r2SCAN+rVV10 run on amorphous Si55B45 oxynitride with 55% N (remark: a learned potential made the glass) finished: specific heat capacity in the harmonic approximation at 100 K = 0.215 J/(g K), specific heat capacity in the harmonic approximation at 150 K = 0.372 J/(g K), specific heat capacity in the harmonic approximation at 200 K = 0.518 J/(g K), specific heat capacity in the harmonic approximation at 250 K = 0.648 J/(g K), specific heat capacity in the harmonic approximation at room temperature = 0.761 J/(g K), specific heat capacity in the harmonic approximation at 400 K = 0.941 J/(g K)